First-principles data

## BaSrZn2O2Se2 (space group P3m1), nitrogen on the oxygen site, site 1c at 2/3 1/3 0.93
r2SCAN with HSE06 band edges results
free-to-bound emission linewidth at 300 K (hole capture in charge state -1): 0.41 eV

## Ba5SrO6(010) (space group C2/m), top layer Ba2O2, then BaSrO2, from the bulk band edges
hybrid DFT (HSE06) results
CBM depth below vacuum: -0.04 eV

## monoclinic gallium(III) oxide, defect pair of calcium on the gallium site and tin on the gallium site
hybrid DFT (HSE06) results
net magnetic moment of the defect with charge +1: 1 μB
net magnetic moment of the defect with charge 0: 0 μB

## Cu3Nb2O8 (space group P-1), Cu–Nb antisite pair, charge: 0
DFT (r2SCAN) results
defect formation energy E_form of a closely spaced antisite pair: 2.27 eV

## Pd3B (space group Pnma), (100) surface, ending in Pd over B
DFT (r2SCAN) results
azimuthally averaged tensile surface stress: 1.8 N/m

## zinc-blende Si0.5Ge0.5, defect pair of arsenic on the silicon site and a hydrogen interstitial defect, an ordered alloy
hybrid DFT (HSE06) results
remark: As_Si–H_i(0) can rearrange into a lower defect; As_Si–H_i can rearrange into a lower defect
association energy for As(Si)^{+} + H(i)^{-} -> (As(Si)–H(i))^{0} (energy released on pairing): 0.49 eV

## CaAu3Al7(0001) (space group R-3c), top layer half a plane of Ca, then 3 Al
DFT (r2SCAN) results
outward shift δz of outer Ca atoms with respect to mid-slab: -0.13 Å

## C2H5AgN2O5 (space group P21/c), (010) surface, ending in Ag over O, from the bulk band edges
r2SCAN+rVV10 results
ionization potential: 5.36 eV

## delafossite CuRhO2 (space group R-3m), magnesium on the copper site, in the growth that favours it most
r2SCAN with HSE06 band edges results
remark: further charges may be stable
defect formation energy of the +1 charge state for E_F at the valence band edge: 1.21 eV
defect formation energy of the 0 charge state for E_F at the valence band edge: 3.40 eV

## LiAlGe (space group F-43m), praseodymium on the lithium site, in the growth that favours it most
r2SCAN with HSE06 band edges results
remark: further charges may be stable
defect formation energy of the +2 charge state for E_F at the valence band edge: 2.78 eV
defect formation energy of the +1 charge state for E_F at the valence band edge: 2.81 eV
defect formation energy of the 0 charge state for E_F at the valence band edge: 3.12 eV

## Ag2Mo2O7 (space group P-1), (001) surface, ending in Ag over O, from the bulk band edges
DFT (r2SCAN) results
ionization potential: 5.99 eV

## vanadium arsenide (VAs) (space group Cmcm), (110)-oriented surface, top layer As, then 2 V
DFT (r2SCAN) results
surface formation energy: 1.45 J m⁻²

## ordered Mg0.75Hg0.25Se(210) (space group P-43m), top layer half a plane of Mg, then Se, Mg (out of MgHg) and Se, from the bulk band edges
r2SCAN+rVV10 results
CBM depth below vacuum: 4.87 eV

## Ca2VO4Cl (space group Pbcm), sulfur on the chlorine site
r2SCAN with HSE06 band edges results
zero-phonon energy for hole capture at a centre of charge -1: 2.72 eV
d_FC (hole capture, initial charge state -1): 0.92 eV
average phonon energy for hole capture in charge state -1: 38 meV
lower-bound estimate of the Huang–Rhys parameter S for hole trapping in charge state -1: 23.8
classical activation energy for non-radiative capture of a hole by the defect with charge -1: 0.89 eV
luminescence peak if a centre of charge -1 captures a hole radiatively: 1.81 eV

## Cs2GeSe4(11-1) (space group C2/m), top layer Cs, then Se, from the bulk band edges
hybrid DFT (HSE06) results
CBM depth below vacuum: 2.06 eV

## GdSc0.875Ga0.125O3 (space group Pnma), random-alloy phase
DFT (r2SCAN) results
mean atomic volume: 12.3 Å^3/atom

## NaYRuH6 (space group F-43m), antisite yttrium on the sodium sublattice
r2SCAN with HSE06 band edges results
remark: further charges may be stable
unpaired-spin count for q = +2: 0.00
unpaired-spin count for q = 0: 2

## β-silicon nitride (space group P63/m), defect pair of boron on the silicon site and an oxygen interstitial defect
hybrid DFT (HSE06) results
remark: the host may rearrange around B_Si–O_i(-3); B_Si–O_i can rearrange into a lower defect
ε(-/3-) − E_v: 3.06 eV
E_c − ε(-/3-): 2.71 eV

## Fe5CoGe6 (space group P2/m), (100) surface, ending in half a plane of Fe over FeGe3
DFT (r2SCAN) results
outward shift δz of outer Fe atoms with respect to mid-slab: -0.22 Å

## Ga4GeSb2Te(001) (space group I-42m), top layer half a plane of Sb, then 2 Ga
r2SCAN+rVV10 results
surface formation energy: 0.86 J m⁻²

## alpha-aluminum oxide, defect pair of germanium on the aluminum site and magnesium on the aluminum site
hybrid DFT (HSE06) results
remark: some electrons of Ge_Al–Mg_Al(-4) may be the host's own; shallow levels aren't counted
lowest stable charge state q_min: -4 e

## Ba2SrAs4(101) (space group Fdd2), top layer 2 As, then Sr, from the bulk band edges
hybrid DFT (HSE06) results
CBM depth below vacuum: 2.97 eV

## orthorhombic ZWP, carbon on the oxygen site, site 8d at 0.07 0.35 0.87
r2SCAN with HSE06 band edges results
ε(4+/3+) − E_v: 1.60 eV
E_c − ε(4+/3+): 3.68 eV
ε(+/0) − E_v: 2.79 eV
E_c − ε(+/0): 2.49 eV
ε(0/-) − E_v: 3.27 eV
E_c − ε(0/-): 2.01 eV

## C8H10BaN2O7(11-1) (space group C2/c), top layer H2O (out of CH4O2N), then CH, C (out of CO), O (out of CO), H, BaCO, CH2ON (out of CH4O2N) and CON, from the bulk band edges
hybrid DFT (HSE06) results
CBM depth below vacuum: 1.46 eV

## Li7NbO6 (space group R3), interstitial Li
hybrid DFT (HSE06) results
remark: further charges may be stable; The perfect crystal gains by a distortion that a defect or a carrier set off in another calculation, so it is probably unstable at 0 K, and these numbers are for the undistorted form
ε(+/0) − E_v: 4.41 eV
E_c − ε(+/0): 0.96 eV

## La6Ge2PS3 (space group C2/m), neutral sulfur vacancy, site 4i at 0.33 0 0.17, S-rich
r2SCAN+rVV10 results
E_f (unrelaxed): 5.38 eV

## cesium nitrite (CsNO2) (space group P3121), barium on the cesium site, in equilibrium with the phases into which the crystal would decompose
r2SCAN with HSE06 band edges results
remark: further charges may be stable
defect formation energy at mid-gap: 1.12 eV

## monoclinic hafnia, defect pair of scandium on the hafnium site and tungsten on the hafnium site
DFT (r2SCAN) results
lowest obtained energy ΔE_min at 4.54 Å defect spacing and charge +1, measured from the closest-pair configuration: 0.24 eV

## Ba4Zr3TiO12(101) (space group P4/mmm), top layer half a plane of BaO, then ZrO2, BaO and ZrO2, from the bulk band edges
DFT (r2SCAN) results
CBM depth below vacuum: 2.39 eV

## CdSiAsP (space group I212121), silicon vacancy, in the growth that favours it most
r2SCAN with HSE06 band edges results
remark: further charges may be stable
defect formation energy of the -4 charge state for E_F at the valence band edge: 7.88 eV

## orthorhombic antiperovskite Ca3AsN, neutral arsenic vacancy, As-rich
DFT (r2SCAN) results
E_f (unrelaxed): 5.03 eV

## Ti3VN4 (space group Pm-3m), neutral titanium vacancy, Ti-rich
DFT (r2SCAN) results
defect formation enthalpy ΔH_f: 3.52 eV